Simulation summary

clean hexagonal La$_{2}$O$_{3}$(0001), etch step *La + *OH + HBr(g) → *La-Br + H2O(g) (HBr turning OH into H2O; once the site has reacted with 1 HBr), lateral cell size: 1.20 nm² by r2SCAN+rVV10 -> length of the new La-Br bond in the product 3.11 Å